Computed values

LDA predicts that CuInSe2 in #12 has an average DOS within approximately ±0.4 eV of the Fermi level of 0.345 states/eV per atom.
r2SCAN predicts that Cd2SnGeP2Sb2 in #5 has a V/N of 28.3 Å³/atom.